Computed values

* H3PO4-promoted aqueous hydrolysis of the Si-Si bond of SiH(OH)2-SiH3 (Si cluster model), explicit solvation by 3 extra waters, 1 molar etchant, direct channel, not via an adduct: r2SCAN-D4/SMD//B3LYP-D4 (remark: this method missed its lab check) Gibbs energy barrier at 25 °C (largest rise from the reactants or any minimum reached first) 94.0 kJ/mol, log10 of the Eyring rate per bond in s⁻¹ (25 °C, 1 mol/L of etchant) -3.7